TiPtPd [Pnma], neutral Pd vacancy, 24-atom cell, from the pure elements; DFT (r2SCAN); formation energy: 1.65 eV